Calculated properties

| Formula | Space group | Case | Theory | Remark | Segregation energy in a hexagonally stacked layer 0.4 Å from the fault centre [eV] | Segregation energy in a hexagonally stacked layer 2.9 Å from the fault centre [eV] | Relative energy of the site with local cubic stacking at a distance of 3.7 Å from the middle of the fault [eV] | Relative energy of the site with local cubic stacking at a distance of 10.3 Å from the middle of the fault [eV] |
|---|---|---|---|---|---|---|---|---|
| Ge | Fd-3m, cubic | Ge-site In at the (111) ISF, net charge -1, measured from its energy on the bulk site | r²SCAN (VASP) | not checked against measurements | -0.035 | -0.027 | 0.001 | -0.001 |